Calculated properties

formula	symmetry	system	method	result
Ga2S2Te	Cc	+3% uniaxial strain along [100]	r2SCAN	lowest optical phonon at the zone centre (negative if imaginary) 54.51 cm⁻¹
Ti3WCN	Imm2	-	MACE-MPA-0 (machine-learned potential)	volume 12.7 Å³/atom